When non-polar orthorhombic (Pbcn) HfO2 with Sr on 6.25% of the cation sites and compensating vacancies on 3.12% of the O sites, with the dopants filling adjacent cation planes in turn, normal to the polar phase's c axis (unstrained Hf30Sr2O62 supercell) is calculated with GGA-PBEsol (remark: not checked against measurements), the ΔE vs. Pca2_1 is 81.5 meV per formula unit.

We ran r²SCAN on antipolar orthorhombic (Pbca) HfO2 with Sc on 6.25% of the cation sites and H on 3.12% of the anion sites (stress-free, one quasi-random Hf30Sc2O62H2 cell) (remark: not checked against measurements) and found that its ΔE vs. Pca2_1 is -14.2 meV per formula unit.

We ran LDA on tetragonal (P42/nmc) Hf0.5Zr0.5O2:Cr with Cr at a cation-site fraction of 18.8% and compensating V_O at an O-site fraction of 4.69% (relaxed lattice parameters and positions (zero stress), one Hf13Zr13Cr6O61 SQS, no configurational averaging) (remark: the same calculation in r2SCAN+rVV10 missed its lab check; the tetragonal cell is distorted, and is tetragonal only on average; an electronic state is unsure) and found that its ΔE vs. Pca2_1 is -2.8 meV per formula unit.

When tetragonal (P42/nmc) Hf0.5Zr0.5O2 with Mg on 3.12% of the cation sites and W on 3.12% of the cation sites (stress-free, one quasi-random Hf15Zr15MgWO64 cell) is calculated with r2SCAN+rVV10 (remark: this method missed its lab check), the ΔE vs. Pca2_1 is 40.3 meV per formula unit.

When tetragonal (P42/nmc) Hf0.5Zr0.5O2:N,F with anion-site concentrations of 1.56% N and 1.56% F (relaxed lattice parameters and positions (zero stress), one Hf16Zr16O62NF SQS, no configurational averaging) is calculated with LDA (remark: the same calculation in r2SCAN+rVV10 missed its lab check), the ΔE vs. Pca2_1 is 42.2 meV per formula unit.

When (Si, Sn):ZrO2, antipolar orthorhombic Pbca, Si/(all cations) = 3.12%, Sn/(all cations) = 3.12% (relaxed lattice parameters and positions (zero stress), one Zr30SiSnO64 SQS, no configurational averaging) is calculated with HSE06 on r2SCAN+rVV10 geometries (remark: not checked against measurements), the ΔE vs. Pca2_1 is 13.4 meV per formula unit.

When antipolar orthorhombic (Pbca) HfO2 with S on 3.12% of the anion sites (unstrained Hf32O62S2 supercell) is calculated with LDA (remark: not checked against measurements), the ΔE vs. Pca2_1 is -25.1 meV per formula unit.

We ran r2SCAN+rVV10 on antipolar orthorhombic (Pbca) HfO2 with Eu on 18.8% of the cation sites and compensating vacancies on 4.69% of the O sites (stress-free, one quasi-random Hf26Eu6O61 cell) (remark: not checked against measurements; the polar phase is strongly distorted; a more distorted form of the stress-free polar phase is lower; a more distorted form of the stress-free antipolar phase is lower) and found that its ΔE vs. Pca2_1 is -27.4 meV per formula unit.

We ran r²SCAN on tetragonal P42/nmc Hf0.25Zr0.75O2 with Ti substituting 6.25% of the cations (relaxed lattice parameters and positions (zero stress), one Zr23Hf7Ti2O64 SQS, no configurational averaging) (remark: the same calculation in r2SCAN+rVV10 missed its lab check) and found that its ΔE vs. Pca2_1 is 30.0 meV per formula unit.

We ran HSE06 on r2SCAN+rVV10 geometries on the tetragonal polymorph of Hf0.5Zr0.5O2 (P42/nmc) with 9.38% of its cation sites taken by Sc and 9.38% by V (relaxed lattice parameters and positions (zero stress), one Hf13Zr13Sc3V3O64 SQS, no configurational averaging) (remark: the same calculation in r2SCAN+rVV10 missed its lab check) and found that its ΔE vs. Pca2_1 is -23.3 meV per formula unit.

When (La, W):ZrO2, antipolar orthorhombic Pbca, La/(all cations) = 6.25%, W/(all cations) = 3.12% (relaxed lattice parameters and positions (zero stress), one Zr29La2WO64 SQS, no configurational averaging) is calculated with LDA (remark: not checked against measurements), the ΔE vs. Pca2_1 is -15.0 meV per formula unit.

When m-phase HfO2 (P21/c) containing gallium at 9.38% and vanadium at 9.38% of all cations (relaxed lattice parameters and positions (zero stress), one Hf26Ga3V3O64 SQS, no configurational averaging) is calculated with LDA (remark: not checked against measurements), the ΔE vs. Pca2_1 is -39.1 meV per formula unit.